Calculated properties

* bare cubic TaN(100), distorted, Si atom (bonded to 4 F, and to N and Ta of the surface) of intact adsorbed SiF4, coverage 0.65 per nm²: r2SCAN ΔSCF on r2SCAN+rVV10 geometries (remark: not checked against measurements; the thin slab distorts; the surface is metastable, as it has a lower form; partly dissociated, with a bond stretched by over 18%; the slab is probably too thin, so it may be 0.4 eV off) core-level Si 2p3/2 binding-energy shift (relative to Si bonded to 4 F in gaseous SiF4, after adding the adsorbate-free surface's work function) -5.95 eV, initial-state part of the Si 2p3/2 shift (relative to Si bonded to 4 F in gaseous SiF4, after adding the adsorbate-free surface's work function) -1.87 eV, final-state (screening) part of the Si 2p3/2 shift (relative to Si bonded to 4 F in gaseous SiF4, after adding the adsorbate-free surface's work function) -4.08 eV
* bare AlN(10-10), Si atom (bonded to H and 3 Cl, and to N of the surface) of intact adsorbed SiHCl3, coverage 1.08 per nm²: HSE06 ΔSCF on r2SCAN+rVV10 geometries (remark: not checked against measurements; partly dissociated, with a bond stretched by over 18%; at best metastable, as a reacted form is lower) core-level Si 2p3/2 binding-energy shift (relative to Si bonded to H and 3 Cl in gaseous SiHCl3) -1.54 eV
* bare a-Al2O3, Si atom (in ClH2Si; bonded to 2 H and Cl, and to O of the surface) of reacted SiH2Cl2 (split into ClH2Si (on O) and Cl (on Al)), adsorbate coverage of 0.90 per nm²: HSE06 ΔSCF on r2SCAN+rVV10 geometries (remark: not checked against measurements; one small patch, and a learned potential made the glass; other products may be lower) core-level Si 2p3/2 binding-energy shift (relative to Si bonded to 2 H and 2 Cl in gaseous SiH2Cl2) -0.68 eV
* HfO2(-111) (monoclinic, hydroxylated, 2.3 terminal OH nm⁻² + 2.3 bridging OH nm⁻²), Si atom (bonded to 2 H and 2 N, and to O of the surface) of intact adsorbed SiH2(NMe2)2, adsorbate coverage of 0.76 per nm²: r2SCAN ΔSCF on r2SCAN+rVV10 geometries (remark: not checked against measurements; a bond of the surface opens) core-level Si 2p3/2 binding-energy shift (relative to Si bonded to 2 H and 2 N in gaseous SiH2(NMe2)2) -0.18 eV, initial-state part of the Si 2p3/2 shift (relative to Si bonded to 2 H and 2 N in gaseous SiH2(NMe2)2) 1.34 eV, final-state (screening) part of the Si 2p3/2 shift (relative to Si bonded to 2 H and 2 N in gaseous SiH2(NMe2)2) -1.52 eV
* hydroxylated (-111) face of monoclinic-phase ZrO2 bearing 4.5 bridging OH groups per square nanometer, Si atom (bonded to 2 H and 2 I, and to 2 O of the surface) of intact adsorbed SiH2I2, adsorbate coverage of 0.75 per nm²: r2SCAN ΔSCF on r2SCAN+rVV10 geometries (remark: not checked against measurements; at best metastable, as a reacted form is lower; a bond of the surface opens) core-level Si 2p3/2 binding-energy shift (relative to Si bonded to 2 H and 2 I in gaseous SiH2I2) -2.05 eV, initial-state part of the Si 2p3/2 shift (relative to Si bonded to 2 H and 2 I in gaseous SiH2I2) -0.78 eV, final-state (screening) part of the Si 2p3/2 shift (relative to Si bonded to 2 H and 2 I in gaseous SiH2I2) -1.27 eV
* hydroxylated wurtzite ZnO(0001), with 5.6 bridging OH per nm², Si atom (bonded to 3 H and Si, and to O of the surface) of intact adsorbed Si2H6, coverage 0.92 per nm²: r2SCAN ΔSCF on r2SCAN+rVV10 geometries (remark: not checked against measurements; the slab has an unscreened polarization field; at best metastable, as a reacted form is lower; a bond of the surface opens) core-level Si 2p3/2 binding-energy shift (relative to Si bonded to 3 H and Si in gaseous Si2H6) -2.39 eV, initial-state part of the Si 2p3/2 shift (relative to Si bonded to 3 H and Si in gaseous Si2H6) -0.69 eV, final-state (screening) part of the Si 2p3/2 shift (relative to Si bonded to 3 H and Si in gaseous Si2H6) -1.70 eV
* clean β-Si3N4(0001) surface, Si atom (bonded to 2 C and 2 N, and to N of the surface) of intact adsorbed SiMe2(NMe2)2, adsorbate coverage of 0.67 per nm²: r2SCAN ΔSCF on r2SCAN+rVV10 geometries (remark: not checked against measurements; the surface is metastable, as it has a lower form; at best metastable, as a reacted form is lower) core-level Si 2p3/2 binding-energy shift (relative to Si bonded to 2 N and 2 C in gaseous SiMe2(NMe2)2) 1.85 eV, initial-state part of the Si 2p3/2 shift (relative to Si bonded to 2 N and 2 C in gaseous SiMe2(NMe2)2) 3.23 eV, final-state (screening) part of the Si 2p3/2 shift (relative to Si bonded to 2 N and 2 C in gaseous SiMe2(NMe2)2) -1.38 eV
* bare Cu(110), Si atom (in C3H9Si; bonded to 3 C, and to 2 Cu of the surface) of the adsorbed product of the step SiMe3(NMe2) → SiMe3* + NMe2*, coverage 0.93 per nm²: PBEsol ΔSCF on r2SCAN+rVV10 geometries (remark: not checked against measurements; the product may have lower forms) core-level Si 2p3/2 binding-energy shift (relative to Si bonded to N and 3 C in gaseous SiMe3(NMe2), after adding the adsorbate-free surface's work function) -1.85 eV
* clean Ir(111), Si atom (bonded to 2 Cl, and to 3 Ir of the surface) of intact adsorbed SiCl2, adsorbate coverage of 0.98 per nm²: RPBE ΔSCF on r2SCAN+rVV10 geometries (remark: not checked against measurements; at best metastable, as a reacted form is lower) core-level Si 2p3/2 binding-energy shift (relative to Si bonded to 2 Cl in gaseous SiCl2, after adding the adsorbate-free surface's work function) -3.28 eV